First-principles data

DFT (PBE) run on ScNi4B [P6/mmm, hexagonal] finished: D_calc = 6.83 g/cm^3, signed distance to the hull of all other phases (positive above) = 9 meV per atom, crystal binding energy relative to isolated atoms = 5.37 eV atom⁻¹, DOS at the Fermi level = 0.44 per eV per atom
HSE06 hybrid DFT run on Li2AuSb [F-43m, cubic] finished: D_calc = 7.89 g/cm^3, signed distance to the hull of all other phases (positive above) = -29 meV per atom
r2SCAN meta-GGA run on In3Ta5O17 [P-1, triclinic] finished: D_calc = 8.35 g/cm^3, signed distance to the hull of all other phases (positive above) = 12 meV per atom, crystal binding energy relative to isolated atoms = 6.56 eV atom⁻¹
r²SCAN+U run on Hg2FeWO6 [P-1, triclinic] finished: D_calc = 8.69 g/cm^3, signed distance to the hull of all other phases (positive above) = 114 meV per atom
DFT (PBE) run on ErAu2 [I4/mmm, tetragonal] finished: D_calc = 14.97 g/cm^3, signed distance to the hull of all other phases (positive above) = -85 meV per atom, DOS at the Fermi level = 0.35 per eV per atom
DFT (PBE) run on Pb3WO6 [Cmc2_1, orthorhombic] finished: D_calc = 7.25 g/cm^3, crystal binding energy relative to isolated atoms = 5.20 eV atom⁻¹
r2SCAN meta-GGA run on MoAlB MAB phase [Cmcm, orthorhombic] finished: D_calc = 6.41 g/cm^3, signed distance to the hull of all other phases (positive above) = -52 meV per atom, crystal binding energy relative to isolated atoms = 5.62 eV atom⁻¹, DOS at the Fermi level = 0.22 per eV per atom [measured: density = 6.373 g/cm³]
DFT (PBE) run on SrCa2Br6 [P-31m, trigonal] finished: D_calc = 2.99 g/cm^3, signed distance to the hull of all other phases (positive above) = 8 meV per atom, crystal binding energy relative to isolated atoms = 3.61 eV atom⁻¹
r2SCAN meta-GGA run on MoO3 [I4/m, tetragonal], spin-restricted finished: D_calc = 4.51 g/cm^3, crystal binding energy relative to isolated atoms = 5.55 eV atom⁻¹ [measured: MoO3 (orthorhombic, Pnma): density = 4.71 g/cm³, cohesive energy = 2136 kJ/mol (atomization energy at 0 K)]
r2SCAN meta-GGA run on LiEuGaS3 [Cmcm, orthorhombic] finished: D_calc = 4.40 g/cm^3, signed distance to the hull of all other phases (positive above) = 119 meV per atom, crystal binding energy relative to isolated atoms = 4.07 eV atom⁻¹, DOS at the Fermi level = 0.18 per eV per atom
r²SCAN+U run on SrMn2F6 [C2/m, monoclinic] finished: D_calc = 3.63 g/cm^3
r2SCAN meta-GGA run on TiMoB2 [Amm2, orthorhombic] finished: D_calc = 6.70 g/cm^3, signed distance to the hull of all other phases (positive above) = -26 meV per atom, crystal binding energy relative to isolated atoms = 6.54 eV atom⁻¹, DOS at the Fermi level = 0.17 per eV per atom